Compound  Symmetry  Case  Theory  Remark  Formation energy relative to that of off-center Cl on Al's site, at the 2d Al site [eV]
Al3 Cu2  P-3m1  Cl at a vacancy of Cu near Cu on Al's site, on one Al 2d site  PBEsol  not checked against measurements  -0.23